DFT results

monoclinic Co2Ni2GeSi3 (Pm, #6) / AM05 / formation energy: -0.5 eV per atom